Pt3Al (P4/mbm), Ga substituting for Pt (site 2 of 3), 1 in 24; GGA-PBEsol; density of states within about 0.4 eV of the Fermi level 0.435 states/eV per atom
AuCu2Zn (F222); LDA; density of states within about 0.4 eV of the Fermi level 0.295 states/eV per atom
Pt3Pd2Zn4 (P-3m1), neutral zinc vacancy (VZn) (next to 3 Pd, 4 Pt and 1 Zn), supercell of 36 atoms; HSE03; density of states within about 0.4 eV of the Fermi level 0.275 states/eV per atom
CaC2-type yttrium dicarbide, substitutional sulfur impurity at the carbon site (SC), S doping level: 3.12%; r²SCAN+SOC; density of states within about 0.4 eV of the Fermi level 0.252 states/eV per atom
W2Mn4GeSi (P4/mmm); GGA-PBEsol; density of states within about 0.4 eV of the Fermi level 0.570 states/eV per atom
L12 Fe3Ga, substitutional lead impurity at the gallium site (PbGa), substitution level 1/8; r²SCAN+rVV10; density of states within about 0.4 eV of the Fermi level 0.443 states/eV per atom; spin polarisation near the Fermi level -36.78 %; net spin moment of the cell 58.9 μB; largest spin moment on one atom 2.628 μB
CuGaAl (P4/nmm), neutral gallium vacancy (VGa), supercell of 24 atoms; LDA; density of states within about 0.4 eV of the Fermi level 0.338 states/eV per atom
RuPtGa2 (P4/mmm), neutral gallium-on-ruthenium antisite defect (GaRu), supercell of 32 atoms; GGA-PBEsol (remark: doubtful: the average over energy may be far from the value at the Fermi level itself, and can even change the other way); density of states within about 0.4 eV of the Fermi level 0.346 states/eV per atom
GeSi5C6 (Cm), Al substituting for Si (site 4 of 5), 6.67% Al; LDA; density of states within about 0.4 eV of the Fermi level 0.065 states/eV per atom
ZrAg2 (I4/mmm), substitutional tantalum impurity at the zirconium site (TaZr), substitution level 1/9; WC; density of states within about 0.4 eV of the Fermi level 0.572 states/eV per atom
Mn2Rh9Cu (P4/mmm); r²SCAN; density of states within about 0.4 eV of the Fermi level 1.239 states/eV per atom; spin polarisation near the Fermi level 33.19 %; largest spin moment on one atom 3.811 μB
La2PtAl3 (R-3m); HSE; density of states within about 0.4 eV of the Fermi level 0.470 states/eV per atom